cubic perovskite SrFeO3 (space group Pm-3m), spins alternating (001) planes; DFT-PBEsol; V/N: 11.0 Å³ per atom
PbAs2O6 (space group P-31m); r²SCAN+rVV10; V/N: 12.6 Å³ per atom
Na₂MnP₂O₇ (space group Imma); PBE+U; V/N: 15.8 Å³ per atom
BiGa₂N₃ (space group Imm2); PBE+D3; V/N: 14.4 Å³ per atom
ordered PbHf₀.₈Zr₀.₂O₃ (space group Cmm2), (001) biaxial strain, ε = -1%; MACE-MPA-0 (machine-learned potential); V/N: 14.6 Å³ per atom
Ba₂LaAg₃O₆ (space group P4/mmm); SevenNet-l3i5 (machine-learned potential); V/N: 18.3 Å³ per atom
ordered Hf₀.₇₅Ti₀.₂₅W₂ (space group R3m), uniaxially strained by +0.8% along [0001]; DFT-PBE; V/N: 18.2 Å³ per atom
CaAg₄Cd₂Sn (space group R3̄m); DFT (LDA); V/N: 19.4 Å³ per atom